First-principles data

Task: estimate the DFT (r2SCAN) result for AlN.
Answer: shear modulus (Hill average) 132.8 GPa, Young's modulus (Hill average) 329.1 GPa, elastic constant C11 408.6 GPa, elastic constant C12 138.3 GPa, elastic constant C13 105.0 GPa and elastic constant C33 384.7 GPa
Experimentally, it has a shear modulus of 127 GPa (typical polycrystalline ceramic, density 3.23 g/cm3), a Young's modulus of 310 GPa (ceramic, 99.8% purity), a C11 of 410 GPa (wurtzite, 300 K), a C12 of 149 GPa (wurtzite, 298 K), a C13 of 100 GPa (wurtzite, 300 K) and a C33 of 390 GPa (wurtzite, 300 K).